First-principles data

SiGe [No. 40], (0 1 0) surface plane, 11.1 Å film, hydrogen-capped
functional: PBE0@PBE
calculated smallest direct gap: 2.382 eV